DFT results

Crystal, Case, Theory, Remark, Result
bulk BAs (F-43m) in which Se substitutes for 6.25% of the As (N_Se = 2.3×10²¹ cm⁻³), "periodic array of neutral dopants, at the undoped r2SCAN lattice, no spin-orbit coupling", HSE06 on r2SCAN geometries, this method missed its lab check, "computed carrier-induced bandgap shift at matched electron density (undoped host, uniform neutralising background) -0.066 eV; optical effective mass of the undoped host with the same number of electrons added in a jellium background 0.386 m_0; bare free-carrier plasmon energy of the impurity-free host with the same number of added electrons in jellium 2.86 eV"
"α-Ga₂O₃:Hf (R-3c) with Hf_Ga on 3.12% of Ga sites, 1.3×10²¹ cm⁻³", "periodic array of neutral dopants, at the undoped r2SCAN lattice, no spin-orbit coupling", LAK on r2SCAN geometries, the same calculation in HSE06 missed its lab check, "computed carrier-induced bandgap shift at matched electron density (undoped host, uniform neutralising background) -0.014 eV; optical effective mass of the undoped host with the same number of electrons added in a jellium background 0.438 m_0; bare free-carrier plasmon energy of the impurity-free host with the same number of added electrons in jellium 2.02 eV"
F-43m CdTe host with nitrogen incorporated at 1.56% of the tellurium lattice positions (2.3×10²⁰ cm⁻³), "periodic array of neutral dopants, at the undoped r2SCAN+rVV10 lattice, no spin-orbit coupling", r2SCAN, the same calculation in HSE06 missed its lab check, "computed host band gap change from the same number of free holes alone (jellium countercharge, no dopant atoms) 0.007 eV; optical gap widening in a charged cell of the undoped host with as many holes and a uniform negative background 0.168 eV; optical effective mass for the same hole doping modelled by a uniform neutralising background instead of dopants 0.601 m_0; unscreened plasma energy of the pristine host with as many holes and a uniform compensating background charge 0.720 eV"
2H-MoSe2 (P63/mmc) with Sb on 1% of the Se sites (3.2×10²⁰ cm⁻³), "bulk layered crystal, periodic array of neutral dopants, at the undoped r2SCAN+rVV10 lattice, no spin-orbit coupling", TASK on r2SCAN+rVV10 geometries, the same calculation in HSE06 missed its lab check, "computed host band gap change from the same number of free holes alone (jellium countercharge, no dopant atoms) 0.003 eV; optical effective mass for the same hole doping modelled by a uniform neutralising background instead of dopants 0.911 m_0; unscreened plasma energy of the pristine host with as many holes and a uniform compensating background charge 0.699 eV"
BP (F-43m) with Sn on 6.25% of the B sites (2.7×10²¹ cm⁻³), "periodic array of neutral dopants, at the undoped r2SCAN lattice, no spin-orbit coupling", LAK on r2SCAN geometries, the same calculation in HSE06 missed its lab check, "computed carrier-induced bandgap shift at matched electron density (undoped host, uniform neutralising background) -0.022 eV; optical effective mass of the undoped host with the same number of electrons added in a jellium background 0.451 m_0; bare free-carrier plasmon energy of the impurity-free host with the same number of added electrons in jellium 2.86 eV"
4H-SiC (P63mc) with Be on 2.78% of the Si sites (1.3×10²¹ cm⁻³), "periodic array of neutral dopants, site beside 4 C (hexagonal), at the undoped r2SCAN lattice, site symmetry 3m, no spin-orbit coupling", r2SCAN, "the same calculation in HSE06 missed its lab check; another form is close in energy, and other methods may prefer it", "computed host band gap change from the same number of free holes alone (jellium countercharge, no dopant atoms) 0.066 eV; optical effective mass for the same hole doping modelled by a uniform neutralising background instead of dopants 1.14 m_0; unscreened plasma energy of the pristine host with as many holes and a uniform compensating background charge 1.81 eV"
Zn2SnO4 (P4122) with Mo on 12.5% of the Zn sites (3.1×10²¹ cm⁻³), "periodic array of neutral dopants, site beside 6 O, at the undoped r2SCAN lattice, no spin-orbit coupling", LAK on r2SCAN geometries, the same calculation in HSE06 missed its lab check, "computed carrier-induced bandgap shift at matched electron density (undoped host, uniform neutralising background) -0.020 eV; absorption-edge upshift ΔE (undoped host + jellium, same electron concentration n) 1.897 eV; optical effective mass of the undoped host with the same number of electrons added in a jellium background 0.571 m_0; bare free-carrier plasmon energy of the impurity-free host with the same number of added electrons in jellium 2.73 eV"
Nb-doped 2H-MoTe₂ (P63/mmc) with 2% of Mo sites substituted (2.6×10²⁰ cm⁻³), "bulk layered crystal, periodic array of neutral dopants, at the undoped r2SCAN+rVV10 lattice, no spin-orbit coupling", TASK on r2SCAN+rVV10 geometries, the same calculation in HSE06 missed its lab check, "computed host band gap change from the same number of free holes alone (jellium countercharge, no dopant atoms) 0.002 eV"